| crystal | space group | functional | volume [Å³/atom] |
|---|---|---|---|
| ZrTeHI | R3m | rVV10 | 23.5 |